DFT results

Within rev-vdW-DF2, a nanosheet of GeBi₂SeTe₃ is found to have a mean in-plane Young's modulus of the sheet of 67.10 N/m.
A nanosheet of boron monophosphide (BP) was studied in DFT (PBE), where its mean in-plane Young's modulus of the sheet equals 136.8 N/m.
Within DFT (PBE), a nanosheet of BiSbTe₃ is found to have a mean in-plane Young's modulus of the sheet of 51.77 N/m.
A nanosheet of GeSb₂SeTe₃ was studied in MACE-MPA-0 (machine-learned potential), where its mean in-plane Young's modulus of the sheet equals 58.12 N/m.
A nanosheet of cadmium diiodide (CdI₂) was studied in vdW-DF-cx, where its mean in-plane Young's modulus of the sheet equals 27.16 N/m.
Within MACE-MPA-0 (machine-learned potential), a nanosheet of stannic selenide (SnSe₂) is found to have a mean in-plane Young's modulus of the sheet of 49.50 N/m.
Within PET-OMAD-S (machine-learned potential), a nanosheet of stannous selenide (SnSe) is found to have a mean in-plane Young's modulus of the sheet of 37.27 N/m.
Within PBE+D3, a sheet of PbI2 is found to have a mean in-plane Young's modulus of the sheet of 13.99 N/m.
Within PET-MAD-S 1.6 (machine-learned potential), a nanosheet of GeBi₂Te₄ is found to have a mean in-plane Young's modulus of the sheet of 68.82 N/m.
Within DFT (PBEsol), a nanosheet of aluminium monosulfide (AlS) is found to have a mean in-plane Young's modulus of the sheet of 37.28 N/m.
A nanosheet of ZnSiBr₆ was studied in DFT (PBEsol), where its mean in-plane Young's modulus of the sheet equals 24.77 N/m.
Within revPBE+D3, a nanosheet of PbBi₂Se₄ is found to have a mean in-plane Young's modulus of the sheet of 80.00 N/m.
A nanosheet of cobaltous bromide (CoBr₂) was studied in DFT-LDA (remark: doubtful), where its mean in-plane Young's modulus of the sheet equals 44.97 N/m.
Within DFT (PBEsol), a nanosheet of cadmium dichloride (CdCl₂) is found to have a mean in-plane Young's modulus of the sheet of 26.80 N/m.
Within optB88-vdW, a nanosheet of GeSnS₄ is found to have a mean in-plane Young's modulus of the sheet of 71.43 N/m.
A nanosheet of zirconium disulphide (ZrS₂) was studied in DFT (PBE), where its mean in-plane Young's modulus of the sheet equals 72.57 N/m.
A sheet of BeAl2S4 was studied in SevenNet-l3i5 (machine-learned potential), where its mean in-plane Young's modulus of the sheet equals 95.25 N/m.
A nanosheet of Cd₂SSe was studied in MACE-MPA-0 (machine-learned potential), where its mean in-plane Young's modulus of the sheet equals 50.92 N/m.
A nanosheet of boron nitride (BN) was studied in DFT (PBEsol), where its mean in-plane Young's modulus of the sheet equals 276.8 N/m.
A nanosheet of SnBiSbSe₄ was studied in PET-OMAD-S (machine-learned potential), where its mean in-plane Young's modulus of the sheet equals 53.47 N/m.
A nanosheet of plumbous chloride (PbCl₂) was studied in DFT (PBEsol), where its mean in-plane Young's modulus of the sheet equals 15.80 N/m.
Within DFT (PBEsol), a nanosheet of HfSeTe is found to have a mean in-plane Young's modulus of the sheet of 48.94 N/m.
Within optB88-vdW, a sheet of CdSe is found to have a mean in-plane Young's modulus of the sheet of 21.38 N/m.
Within DFT-LDA, a sheet of InTe is found to have a mean in-plane Young's modulus of the sheet of 45.28 N/m.
Within DFT-LDA, a nanosheet of molybdenum(IV) telluride (MoTe₂) is found to have a mean in-plane Young's modulus of the sheet of 92.38 N/m.
A nanosheet of HfPtSeSTe₂ was studied in DFT (PBEsol), where its mean in-plane Young's modulus of the sheet equals 39.19 N/m.
Within DFT (PBEsol), a nanosheet of InGaS₂ is found to have a mean in-plane Young's modulus of the sheet of 67.34 N/m.
A nanosheet of ZrSSe was studied in PET-MAD-S 1.6 (machine-learned potential), where its mean in-plane Young's modulus of the sheet equals 70.09 N/m.
A nanosheet of Mo₂S₃Se was studied in r2SCAN meta-GGA, where its mean in-plane Young's modulus of the sheet equals 126.0 N/m.
A sheet of Sb was studied in vdW-DF-cx, where its mean in-plane Young's modulus of the sheet equals 34.04 N/m.
A nanosheet of titanium(IV) telluride (TiTe₂) was studied in PET-MAD-S 1.6 (machine-learned potential), where its mean in-plane Young's modulus of the sheet equals 42.84 N/m.
Within DFT (PBE), a nanosheet of tin(II) oxide (SnO) is found to have a mean in-plane Young's modulus of the sheet of 54.12 N/m.